Calculated properties

amorphous InGaZnO4, Zn atom (with a share of the trapped electrons; neighbours O at 1.91, 2.04 and 2.12 Å; nearest metal In at 2.48 Å; 2.24 Å from the defect) at interstitial H (charge -1; as a hydroxyl; nearest metals Zn at 2.2 Å, Zn at 2.4 Å, In at 2.8 Å, Ga at 2.9 Å and Zn at 3.1 Å) | r2SCAN (remark: a learned potential made the glass; metals trap two of the electrons, and in HSE06 such forms are almost never as stable as charge +1; includes a lasting rearrangement of the glass) | sphere-projected s population difference for the same atom (defective minus defect-free) 0.08